Simulation summary

Task: estimate the r²SCAN result for oxygen-site nitrogen in α-Ga2O3 (net charge +5, off-centre N in the optimised geometry, akin to an interstitial with an adjacent vacancy).
Answer: off-center displacement of N 1.58 angstrom

Q: What does r²SCAN give for an additional O atom in a-W50Si20N30 (in one cell, at the highest saddle of the easiest endless path, with nearby atoms Si 1.69, Si 1.99, W 2.04, W 2.46 Å away) (remark: a learned potential made the glass)?
A: The imaginary frequency of O with host atoms frozen, lowest of three modes is 212 1/cm, the middle of the three O normal-mode frequencies in a rigid host is 376 1/cm and the O vib. freq. (highest of 3, fixed host) is 780 1/cm.

Task: estimate the HSE06 ΔSCF on r²SCAN+rVV10 geometries result for a surface Ti atom (bonded to 5 O, and to F of the adsorbate; 0.8 Å below the adsorbate-free surface's top heavy atom; one of 2 alike) beside intact adsorbed hexafluorobutadiene on bare, unpassivated (101) surface of the anatase polymorph of TiO2 (coverage = 0.86/nm2) (remark: its lab check passed, but had no case like this; at best metastable, as a reacted form is lower; less sure, as electrons probably drifted into a level that the hole pulls down; less sure for a transition metal in a compound).
Answer: Ti 2p3/2 CLS relative to the substrate component -0.12 eV

Q: What does HSE give for F on O's site next to La on Hf's site in monoclinic HfO2 [P21/c] (charge +1, spin 1/2, on the O site with 3 Hf at a mean 2.08 Å, about C1 symmetry, nucleus: Hf with 7 O at 2.02 to 2.28 Å, 3.92 Å from the atom with the most spin) (remark: the isotropic part lacks core polarization)?
A: The ¹⁷⁷Hf principal hyperfine coupling constant (smallest in magnitude) is 0.67 MHz, the ¹⁷⁷Hf A-tensor eigenvalue of intermediate magnitude is 0.79 MHz and the ¹⁷⁷Hf HFC principal value A_ii (greatest in magnitude) is 10.6 MHz.

Task: estimate the r²SCAN+rVV10 result for 4H-SiC(000-1), with one H on each top C atom, after adsorbing 4.1 HCl per nm² (0.98 nm² cell) (remark: a rebuilt layer, which a real surface needn't reach; from a provisional projection; on the hexagonally stacked one of this polytype's two terraces).
Answer: mean ICOHP of the intact C–Si back bonds before modification, for surface C bonded to 1 H of the added atoms -7.23 eV and back-bond strength as mean ICOHP after modification, intact C–Si bonds of surface C bonded to 1 added H -7.37 eV

Task: estimate the transition-state theory on RPBE with r²SCAN+rVV10's prefactor result for a single Co adatom on Cu(100) covered by one pseudomorphic Zn layer (remark: not checked against measurements; a lower site may have been missed; the adatom is metastable, as it's lower once it enters or rearranges the surface; the adatom is partly embedded, or the surface buckles under it; the added element's arrangement is assumed).
Answer: k_hop per path along the easiest direction (T = 25 °C) 150000 s⁻¹, k_hop per path along the easiest direction (T = 100 °C) 4.5e+06 s⁻¹, k_hop per path along the easiest direction (T = 250 °C) 2.2e+08 s⁻¹ and k_hop per path along the easiest direction (T = 400 °C) 1.9e+09 s⁻¹

Task: estimate the HSE06 on r²SCAN+rVV10 geometries result for polar o-HfO2 co-doped on the cation sublattice with Y (6.25%) and Ta (6.25%) (-2% biaxial strain relative to the polar phase's (001) plane, lowest-energy orientation for this phase, one Hf28Y2Ta2O64 SQS cell) (remark: not checked against measurements).
Answer: energy above the polar Pca2_1 film -32.9 meV per formula unit

Q: What does harmonic transition-state theory on optB88-vdW//rev-vdW-DF2 give for the reaction Ru(C2H5)Cp(CO)2* → Ru(cyclo[CCHCHCHCH])(C2H5)(CO)2* + H* on Ru(10-15) precovered with 4.1 C2H5 per nm² (A = 1.69 nm²) (remark: the same calculation in rev-vdW-DF2 missed its lab check on clean surfaces' barriers; the barrier may be far too high, as the path may not begin at the reactant's lowest pose; any barrier to entering the layer is left out; may be too fast, as any rise to the separated fragments isn't counted)?
A: The log10 of the unblocked reaction probability per gas-surface encounter at 300 °C (no blocking by the layer) is 0.0.

Task: estimate the r²SCAN result for Co replacing Al at the coincidence interface between Al3Sc(111) and Ti(0001) (occupying the Al lattice site 1.2 Å from the boundary plane, 0.87 nm² of interface per impurity atom, 1:4 surface cell coincidence, in-plane misorientation 0°, Ti slab strained by -1.6% and -1.6%) (remark: not checked against measurements; an idealized interface, with no sites tried inside the Ti).
Answer: E_seg relative to a substitutional site in bulk Al3Sc (negative if bound) 0.38 eV

Q: What does harmonic transition-state theory on RPBE//rev-vdW-DF2 give for the reaction HCOOH* → HCO* + OH* on Mo(110) precovered with 2.7 N(CH3)2 per nm² (1.12 nm² cell)?
A: The 200 °C forward rate constant, log10(k/s⁻¹) is 11.9, the 300 °C forward rate constant, log10(k/s⁻¹) is 12.1, the 400 °C forward rate constant, log10(k/s⁻¹) is 12.3 and the common logarithm of the rate constant of the back reaction in s⁻¹ per site, at 300 °C and unit coverages is -2.3.

Task: estimate the HSE result for germanium-site iridium in argutite (GeO2) (charge 0, spin 1/2, about D2h symmetry, nucleus: Ge with 6 O at 1.88 to 1.91 Å, 3.44 Å from the atom with the most spin, mean of 4 alike) (remark: the isotropic part lacks core polarization).
Answer: isotropic component of the germanium-73 hyperfine tensor 0.88 MHz and b(⁷³Ge) (hyperfine tensor with A∥ = a + 2b) -0.04 MHz

Task: estimate the PBEsol + non-self-consistent spin-orbit coupling on rescaled r²SCAN geometries result for a freestanding 1.14-nm-thick (111)-oriented thin film of TaN [Fm-3m] (9-atomic-layer slab, Ta termination on both surfaces, 300 K, current ∥ [10-1]) (remark: not checked against measurements).
Answer: ballistic Landauer conductance per width 13.5 G₀/nm, conductance per unit cross-section in the ballistic limit 0.921 ×10¹⁵ S/m², ratio of ballistic conductance per cross-sectional area to that of the bulk 0.585 and fraction of bulk conductivity at the same constant scattering time 0.332

Task: estimate the r²SCAN+rVV10 result for a surface O atom (bonded to Zr, and to Hf of the adsorbate; accepting an H bond from O; 0.4 Å above the adsorbate-free surface's top heavy atom) beside the adsorbed product of the step O-Hf(NEtMe)3* + H2O → O-Hf(NEtMe)2(OH)* + HNEtMe (earlier: Hf(NEtMe)4 binds at O-H and loses NEtMe as HNEtMe) on surface-hydroxylated m-ZrO2(-111) (4.5 OH_br/nm²) (coverage = 0.75/nm2) (remark: the product may have lower forms).
Answer: interatomic distance between bonded O and Zr atoms 2.09 angstrom, d(O–Hf_ads) 1.90 angstrom and length of the hydrogen bond accepted from oxygen, measured between H and the acceptor 2.04 angstrom

Task: estimate the RPBE on r²SCAN+rVV10 geometries result for a polar Pca2_1 Hf0.5Zr0.5O2(001) slab between two RuAl(110) electrodes held at the same potential (8 cation planes thick, ordered alloy, CsCl-type RuAl strained to fit the film, abrupt single-domain model, polarization counted from cubic fluorite, with 1/2 O removed and 1/2 F added for each outermost cation at its top interface) (remark: not checked against measurements).
Answer: change in mean electron barrier of both interfaces on polarization reversal (P_up − P_down) 0.34 eV and [E(P↑) − E(P↓)]/A -0.23 J/m²

Q: What does r²SCAN+rVV10 on rev-vdW-DF2 geometries give for an ordered monolayer of the thiol C12H23F3S (R-SH → RS* + ½ H2, R = 12,12,12-trifluorododecyl) on adsorbate-free Ir(111) surface (packing density 3.93 molecules/nm², 1 per supercell) (remark: not checked against measurements; a thicker slab probably binds a little more strongly)?
A: The grafting energy per molecule from the vapour onto the ungrafted surface (favourable when negative) is -3.01 eV.

Task: estimate the r²SCAN+rVV10 result for one Ne atom in vitreous Ta2O5 (at rest in the lowest-energy site of one cell, centered 2.6 Å from the nearest atom of the pristine glass, shortest contact Ne–O 2.66 Å) (remark: a learned potential made the glass).
Answer: highest harmonic frequency of the guest (host atoms fixed) 170 1/cm, 2nd highest harmonic normal-mode frequency of the gas species with the glass network fixed 80 1/cm and 3rd highest guest harmonic frequency in the frozen-host approximation 70 1/cm

Q: What does HSE06//r²SCAN+rVV10 give for the reaction N(surface) + 3/2 Br2(g) → 3 Br(surface) + 1/2 N2(g) on reconstructed, initially clean β-Si3N4(0001) slab with 3 Br substituted for each of 2.0 N atoms per nm² (cell area 1.50 nm²) (remark: not checked against measurements; a rebuilt layer, which a real surface needn't reach; its edge-sharing tetrahedra may be unusually reactive)?
A: The mean ΔE_rxn from zero up to this coverage is -7.39 eV.

Q: What does HSE give for monoclinic (P21/c) HfO2 with S on 1.56% of the anion sites (stress-free, Hf32O63S cell) (remark: not checked against measurements)?
A: The calculated energy gap (counting any defect levels) is 4.80 eV.

Q: What does r²SCAN+rVV10 give for an upper-layer-shifted HfSSe/SnS2 bilayer, 5/12 of the long diagonal from AbC CbA, with HfSSe on top ordered Se-Hf-S from the bottom (ABC notation read from the bottom, anion planes capitalized, common strained lattice, AbC AcB reached at 1/3) (remark: not checked against measurements)?
A: The total energy relative to the AbC AcB stacking is 6.51 meV per unit cell, the vertical distance between the nearest atomic planes of adjacent layers is 3.208 angstrom and the change in electrostatic potential from the bottom vacuum to the top vacuum is 85.7 mV.

Task: estimate the RPBE on r²SCAN geometries result for interstitial W in NiSi2 [Fm-3m] (remark: not checked against measurements).
Answer: E_sol(W) vs. bulk W 0.79 eV

Task: estimate the r²SCAN result for substitutional Be on the Ga site at a mixed-type threading dislocation with b = a + c in GaN [P6_3mc] (b = 1/3⟨11-23⟩, line direction [0001], slip plane (1-100), lowest-energy core found, one defect every 10.4 Å along the line).
Answer: shortest interatomic distance from Be in the bulk crystal (charge state -1) 1.83 angstrom and net charge on the beryllium atom from Löwdin population analysis, for the bulk defect with total charge -1 1.56 e

Q: What does r²SCAN on a learned potential's geometries give for an additional N atom in a-TiN (averaged over structural models) (remark: exchange with the host's own atoms wasn't searched, and may be easier; a learned potential made the glass)?
A: The mean jump distance along the easiest infinite diffusion path is 1.4 angstrom.

Task: estimate the HSE result for the F-decorated V_O near the interface between SiO2 and the polar GaN surfaces (Ga-face (0001) GaN/a-SiO2 interface 1, 1.2 Å into the SiO2) (remark: one site in one model; not checked against measurements).
Answer: binding energy of F referenced to interstitial F (4.2 Å into the amorphous SiO2), Fermi energy at the VBM of GaN, positive = bound 2.94 eV and E_bind(F) referenced to F interstitial 4.2 Å deep in a-SiO2, E_F = (E_V + E_C)/2 of GaN, positive for binding 2.94 eV

Task: estimate the r²SCAN result for interstitial Li in amorphous HfSiO4 (charge: +1, configurational average over supercells) (remark: a learned potential made the glass).
Answer: Bader atomic charge of Li at the TS of the hop 0.91 e, total magnetisation at the diffusion saddle point 0.0 μ_B, d_min(Li–X), X = any atom, migration saddle point 1.91 angstrom and distortion energy of the amorphous matrix at the saddle point for migration 0.69 eV

Q: What does r²SCAN+rVV10 give for a C atom (in a molecule with no bond to the surface; bonded to H and 2 C; one of 4 alike) of intact adsorbed benzotriazole on α-cristobalite SiO2(101) surface with 2.4 OSi(CH3)3 and 2.4 OH groups per nm² (coverage = 0.61/nm2) (remark: one of several forms of this termination)?
A: The interatomic distance between bonded C and H atoms is 1.08 angstrom, the minimum C–C bond length is 1.38 angstrom, the maximum bond distance r_max(C–C) is 1.41 angstrom and the height h above the top non-H atom of the adsorbate-free slab is 1.3 angstrom.

Task: estimate the HSE06 on r²SCAN geometries result for an In atom (bonded to 5 O; to 4 O without the defect; 3.36 Å from the defect) at an O vacancy with one H 4.4 Å away (charge -1; as H on metal; the missing O was bonded to 2 In and 2 Zn; the metals nearest to the vacant site are In at 1.8 Å, In at 2.0 Å, Zn at 2.2 Å, Zn at 3.2 Å and In at 3.5 Å) in indium zinc oxide (amorphous, 2 In per 1 Zn) (remark: such values missed their lab check, which had only other elements; a learned potential made the glass; the structure isn't a minimum in HSE06; it may ionize in a larger cell; metals trap two of the electrons, and in HSE06 such forms are almost never as stable as charge +1).
Answer: indium-115 quadrupolar coupling C_Q -260 MHz

Task: estimate the LAK on r²SCAN geometries result for a Zn atom (bonded to 3 O; to 4 O without the defect; 1.66 Å from the defect) at an O vacancy (charge 0; the missing O was bonded to 1 In and 2 Zn; nearest metals Zn at 1.7 Å, Zn at 1.8 Å, In at 1.8 Å, In at 3.2 Å and Ga at 3.5 Å) in amorphous InGaZnO_x (In/Ga/Zn molar ratio 3/1/2) (remark: such values missed their lab check; a learned potential made the glass).
Answer: ⁶⁷Zn quadrupole coupling C_Q (eQV_zz/h) -12.7 MHz

Task: estimate the r²SCAN+rVV10 result for the reaction In-O + NH3 → In-NH2 + H-O of one molecule with one In-O bond in vitreous In2O3 (activated complex, typical 2.15 Å In–O bond, attacked In bonded to 5 O, the O that leaves bonded to 4 In at 99°, 102° and 107° to the bond) (remark: a learned potential made the glass; other bonds change too; the attacked bond doesn't fully break).
Answer: distance between the attacked In and the leaving O 2.06 angstrom, In···N separation of the attacked centre and the guest molecule's N 3.13 angstrom, N–H distance (N from the molecule, H the transferred atom) 1.18 angstrom and distance between the leaving-group oxygen and the transferring hydrogen 1.23 angstrom

Q: What does harmonic transition-state theory on RPBE//rev-vdW-DF2 give for the reaction CuI* → Cu* + I* on Al/Cu-terminated η2-CuAl(001) (axes b < c < a) (remark: the saddle has no imaginary mode on a rigid slab)?
A: The 200 °C forward rate constant, log10(k/s⁻¹) is 7.4, the 300 °C forward rate constant, log10(k/s⁻¹) is 8.2, the 400 °C forward rate constant, log10(k/s⁻¹) is 8.8, the common logarithm of the rate constant of the back reaction in s⁻¹ per site, at 300 °C and unit coverages is 11.1 and the log10 of the reaction probability per gas-surface collision at 300 °C is 0.0.

Task: estimate the DD-r²SCAN result for N on O's site next to a vacancy of O in rhombohedral LaAlO3 [R-3c] (in its lowest form at each charge) (remark: rough, as the host's stress is far from linear; its two charges lie on unlike sites or axes; not checked against measurements).
Answer: pressure coefficient of the (+1/0) transition level relative to the valence band maximum -1 meV/GPa and pressure coefficient of E_C − ε(+1/0) -8 meV/GPa

Task: estimate the TASK result for the oxygen-vacancy–nitrogen complex near the interface of o-Hf0.5Zr0.5O2(100) grown on a-Al2O3 (0.0 Å into the a-Al2O3 from interface 1) (remark: one site in one model; the glass itself may hold the carrier; includes a wider rearrangement of the stack; the same calculation in HSE06 missed its lab check).
Answer: ε(+4/+2) − E_VBM (orthorhombic Hf0.5Zr0.5O2) 0.64 eV

Q: What does DD-RSH-CAM give for Na on Hf's site in HfZrO4 [Cmmm]?
A: The (+/0) level relative to the valence band maximum is 1.57 eV.